{"formula": "amorphous InGaZnO4", "case": "In atom (bonded to 6 O at 2.12 to 2.26 Å), quenched sample no. 3, free of defects", "xc": "HSE06 on r2SCAN geometries", "remark": "such values missed their lab check, which had only other elements; a learned potential made the glass", "C_Q (e²qQ/h) of ¹¹⁵In [MHz]": -219}